When C17H14NOP (P-1) is calculated with r²SCAN+rVV10 shifted to the HSE06 gap, the n(589 nm) at 36° from the a axis is 1.84, the 589 nm refractive index along an indicatrix axis inclined at 35° to b is 1.86 and the n(589 nm) at 49° from c is 2.01. We ran r²SCAN+rVV10 shifted to the HSE06 gap on RbSb4F13 (I4/m) and found that its refractive index at 589 nm (E ⊥ c) is 1.68 and its c-axis refractive index at 589 nm is 1.70. We ran r²SCAN shifted to the HSE06 gap on BaZn3(CO3)4 (R32) and found that its refractive index at 589 nm (E ⊥ c) is 1.80 and its c-axis refractive index at 589 nm is 1.62. When Tm3Na3TeSe8 (R-3m) is calculated with r²SCAN+rVV10 shifted to the HSE06 gap, the refractive index at 589 nm (E ⊥ c) is 3.58 and the c-axis refractive index at 589 nm is 2.83. When Co5Mn3O16 (Cm) is calculated with r²SCAN+U shifted to the HSE06 gap, the n(589 nm) at 39° from the a axis is 3.29, the RI at 589 nm (along b) is 3.56 and the n(589 nm) at 40° from c is 3.67. When TaCrScO6 (P42nm) is calculated with r²SCAN+U shifted to the HSE06 gap, the refractive index at 589 nm (E ⊥ c) is 3.01 and the c-axis refractive index at 589 nm is 2.72. When C16H12N6O6 (P21/c) is calculated with r²SCAN+rVV10 shifted to the HSE06 gap, the n(589 nm) at 26° from c is 1.86, the RI at 589 nm (along b) is 1.97 and the n(589 nm) at 44° from the a axis is 2.18. When Li2MnI4 (I-42m) is calculated with r²SCAN+U+rVV10 shifted to the HSE06 gap, the refractive index at 589 nm (E ⊥ c) is 1.96 and the c-axis refractive index at 589 nm is 1.92. We ran r²SCAN shifted to the HSE06 gap on 2H-TaLiSe2 (P63/mmc) and found that its refractive index at 589 nm (E ⊥ c) is 4.85 and its c-axis refractive index at 589 nm is 3.33. When VO2 (P1) is calculated with r²SCAN+U shifted to the HSE06 gap, the n(589 nm) at 36° from c is 3.19, the n(589 nm) at 30° from the a axis is 3.57 and the 589 nm refractive index along an indicatrix axis inclined at 25° to b is 3.63. When Ag2Sr2TeSeF2 (P4mm) is calculated with r²SCAN shifted to the HSE06 gap, the refractive index at 589 nm (E ⊥ c) is 2.64 and the c-axis refractive index at 589 nm is 2.54. When Cr2O3 (R-3) is calculated with r²SCAN+U shifted to the HSE06 gap, the refractive index at 589 nm (E ⊥ c) is 2.25 and the c-axis refractive index at 589 nm is 2.22. When Cr2O3 (corundum, R-3c) is measured, the refractive index is 2.5 (at 589 nm, along c). When Cr2O3 (trigonal, R-3c) is measured, the refractive index is 2.5 (in the basal plane).